Simulation summary

Sn on Ga's site with added H near the interface of amorphous HfO2 on amorphous InGaZnO4, 1.2 Å into the amorphous InGaZnO4 from interface 1
functional: HSE06 hybrid DFT
remark: one site in one model; one charge is only metastable; the glass itself may hold the carrier; includes a wider rearrangement of the stack; an unsure charge correction; this method missed its lab check
transition level above valence band of amorphous InGaZnO4 (+2/0): 3.30 eV

an O vacancy near the interface of amorphous SiO2 on amorphous InGaZnO4 (model 2), 0.4 Å into the amorphous SiO2 from interface 1
functional: HSE06 hybrid DFT
remark: one site in one model; includes a wider rearrangement of the stack; an unsure charge correction; this method missed its lab check
transition level above valence band of amorphous InGaZnO4 (+2/0): 1.63 eV

C on O's site with added H near the interface of amorphous Al2O3 on amorphous InGaZnO4, 0.1 Å into the amorphous InGaZnO4 from interface 2
functional: TASK
remark: one site in one model; one charge is only metastable; the glass itself may hold the carrier; the defect moves or rebonds away from this site; an unsure charge correction; its depth differs with its charge; the same calculation in HSE06 missed its lab check
transition level above valence band of amorphous InGaZnO4 (+3/+2): 2.69 eV